DFT results

PET-OMAD-S (machine-learned potential) run on NiAs-type IrSn [P63/mmc] finished: heat of formation = -0.2 eV atom⁻¹
PBEsol run on ZnPtY₂ [P4/mmm, #123] finished: heat of formation = -0.8 eV atom⁻¹
PBEsol run on In₂SbS [P4/mmm, #123] finished: heat of formation = -0.2 eV atom⁻¹
r2SCAN run on NiPtCoSi₃ [R3m, #160] finished: heat of formation = -0.3 eV atom⁻¹
r²SCAN+SOC run on CdTlNaS₂ [C2/m, #12] finished: heat of formation = -0.8 eV atom⁻¹
TM run on ZnInF6 [R-3] (remark: doubtful: it includes the strain energy of another functional's geometry) finished: heat of formation = -2.1 eV atom⁻¹
r2SCAN run on ordered In₂S₀.₅Se₂.₅ [C2/m, #12] finished: heat of formation = -0.6 eV atom⁻¹
r2SCAN run on Mg₂GeZn₂O₅ [R3m, #160] finished: heat of formation = -1.9 eV atom⁻¹
r²SCAN+rVV10 run on Bi₄O₄TeS [Cmmm, #65] finished: heat of formation = -1.1 eV atom⁻¹
SOGGA run on SnPd₇ [Fm-3m, #225] finished: heat of formation = -0.3 eV atom⁻¹
PBEsol run on Al₂Rh₃Fe [P4/mmm, #123] finished: heat of formation = -0.7 eV atom⁻¹
r2SCAN run on Mg6CuAg [I4/mmm] finished: heat of formation = -0.1 eV atom⁻¹